## Hf2In (space group P63/mmc)
r2SCAN meta-GGA results
total DOS at the Fermi energy calculated with SOC: 1.03 per eV per atom

## tetragonal HfRhPtIn intermetallic (space group I-4m2)
r2SCAN meta-GGA results
total DOS at the Fermi energy calculated with SOC: 0.18 per eV per atom

## orthorhombic silver gold germanide (Ag2Au6Ge) (space group Cmmm)
r2SCAN meta-GGA results
total DOS at the Fermi energy calculated with SOC: 0.32 per eV per atom

## Mg2Pd3Pt3 (space group Pmmm)
r2SCAN meta-GGA results
total DOS at the Fermi energy calculated with SOC: 1.00 per eV per atom

## rhombohedral rubidium scandium protactinium selenide (Rb4Sc3PaSe8) (space group R-3m)
r2SCAN+rVV10 results
total DOS at the Fermi energy calculated with SOC: 0.56 per eV per atom

## monoclinic Y6BiP2S3 (space group C2/m)
r2SCAN meta-GGA results
total DOS at the Fermi energy calculated with SOC: 0.33 per eV per atom

## orthorhombic La4RuSn3 intermetallic (space group Pmm2)
r2SCAN meta-GGA results
total DOS at the Fermi energy calculated with SOC: 0.57 per eV per atom

## HgPaCl2 (space group R-3m)
r2SCAN+rVV10 results
total DOS at the Fermi energy calculated with SOC: 0.49 per eV per atom

## tetragonal Pd5Au4Al4 intermetallic (space group I4/m)
r2SCAN meta-GGA results
total DOS at the Fermi energy calculated with SOC: 0.26 per eV per atom

## tetragonal MnPt6Zn intermetallic (space group P4/mmm)
r2SCAN meta-GGA results
total DOS at the Fermi energy calculated with SOC: 0.73 per eV per atom
atomisation energy per atom including spin-orbit effects: 4.87 eV/atom

## hexagonal Hf4C2AsSe (space group P-6m2)
r2SCAN meta-GGA results
total DOS at the Fermi energy calculated with SOC: 0.31 per eV per atom

## MoFe4Pt (space group F-43m)
r2SCAN meta-GGA results
total DOS at the Fermi energy calculated with SOC: 0.61 per eV per atom